Simulation summary

## GeN in #2
r2SCAN meta-GGA results
energy of formation: -0.08 eV per atom

## Al(NO3)2F in #15
r2SCAN+rVV10 results
volume: 12.4 Å³ per atom